DFT results

CaSc2Te4 [P2/m, No. 10] | r2SCAN | shear modulus: 25 GPa | Young's modulus: 61 GPa
Zr3SiC [Cmcm, No. 63] | r2SCAN | shear modulus: 98 GPa | Young's modulus: 243 GPa
PuIn2Bi [P4/mmm, No. 123] | r2SCAN | shear modulus: 23 GPa | Young's modulus: 61 GPa
Zn3(AsO4)2 [P21/c, No. 14] | r2SCAN+rVV10 | shear modulus: 36 GPa | Young's modulus: 96 GPa
TiNbCu [P4/nmm] | r2SCAN | shear modulus: 52 GPa | Young's modulus: 139 GPa
MgGa2SnN4 [I-42m] | r2SCAN | shear modulus: 84 GPa | Young's modulus: 215 GPa
BaNd2NiO5 [Immm, No. 71] | r2SCAN+U | shear modulus: 63 GPa | Young's modulus: 163 GPa
rutile SnO2 [P42/mnm, No. 136], spin-restricted | r2SCAN | shear modulus: 97.8 GPa | Young's modulus: 253 GPa; vs experiment: SnO2 (P42/mnm): Young's modulus = 263 GPa (298 K); SnO2 (rutile, P42/mnm): shear modulus = 101.8 GPa
PrCuZn [Pnma, No. 62] | r2SCAN | shear modulus: 17 GPa | Young's modulus: 46 GPa
Ni4CoO8 [C2/m] | r2SCAN+U | shear modulus: 72 GPa | Young's modulus: 182 GPa
ZrCu2Zn3 [P6/mmm, No. 191] | r2SCAN+rVV10 | shear modulus: 75 GPa | Young's modulus: 190 GPa
Ti4O [P2/c, No. 13] | r2SCAN | shear modulus: 73 GPa | Young's modulus: 189 GPa
magnetoplumbite-type SrAl12O19 | r2SCAN+rVV10 | shear modulus: 134 GPa | Young's modulus: 335 GPa
Co2(CO3)(OH)2 [P21/c, No. 14] | r2SCAN+U | shear modulus: 39 GPa | Young's modulus: 102 GPa
Ca2TlPb5 [Pbam] | r2SCAN+rVV10 | shear modulus: 17 GPa | Young's modulus: 45 GPa
Sc2Co3Ga5 [Ibam, No. 72] | r2SCAN | shear modulus: 61 GPa | Young's modulus: 158 GPa
LiSr3Tl [Cmcm] | PBEsol | shear modulus: 13 GPa | Young's modulus: 32 GPa
TlSn2Se3 [P-3m1, No. 164] | r2SCAN+rVV10 | shear modulus: 16 GPa | Young's modulus: 44 GPa
InSbSe4 [P2/m] | r2SCAN+rVV10 | shear modulus: 18 GPa | Young's modulus: 46 GPa
Pb4RhSb3O13 [R3m, No. 160] | r2SCAN | shear modulus: 79 GPa | Young's modulus: 201 GPa
Na6GaNb3Si6O24 [P1, No. 1] | r2SCAN | shear modulus: 60 GPa | Young's modulus: 151 GPa
RePd3 [C2/m, No. 12] | r2SCAN+rVV10 | shear modulus: 97 GPa | Young's modulus: 255 GPa
Y6TeO12 [R-3, No. 148] | r2SCAN | shear modulus: 76 GPa | Young's modulus: 195 GPa
LiSr2Ge3 [Fmmm, No. 69] | r2SCAN+rVV10 | shear modulus: 36 GPa | Young's modulus: 86 GPa
Sc2Zr2O7 [Fd-3m, No. 227] | r2SCAN | shear modulus: 86 GPa | Young's modulus: 223 GPa
Zr2FeGe2 [C2/m, No. 12] | r2SCAN | shear modulus: 80 GPa | Young's modulus: 200 GPa
alpha-quartz BeF2 [P3121] | r2SCAN | shear modulus: 25 GPa | Young's modulus: 56 GPa
KAu5 [P6/mmm, No. 191] | r2SCAN | shear modulus: 31 GPa | Young's modulus: 83 GPa
Hf3Al2 [P42/mnm, No. 136] | r2SCAN | shear modulus: 75 GPa | Young's modulus: 187 GPa
BaMg10Ag2 [Fmmm, No. 69] | r2SCAN | shear modulus: 16 GPa | Young's modulus: 42 GPa
Ta4GaC2 [Cmcm, No. 63] | r2SCAN | shear modulus: 113 GPa | Young's modulus: 294 GPa
Sc6SeS5 [C2/m, No. 12] | r2SCAN | shear modulus: 57 GPa | Young's modulus: 143 GPa